First-principles data

Compound & Space group & Functional & Number of electrons in occupied 4p states per Ga atom & Band center ε_4p − E$_{F}$ of occupied Ga states [eV] \\
\hline
Hf$_{2}$Zn$_{2}$Ga & Cmmm & DFT (r2SCAN) & 2.6 & -2.93 \\